Computed values

| Crystal | Space group | Functional | Crystal density [g/cm^3] | Mean nearest-neighbour (NN) spacing [Å] | Unit cell dimension a [Å] | c lattice constant [Å] | ⟨dNN⟩ (Al site, 4-fold coordination) [Å] |
|---|---|---|---|---|---|---|---|
| CdAl2O4 | P-42m | HSE06 | 4.171 | 1.833 | 4.224 | 5.141 | 1.773 |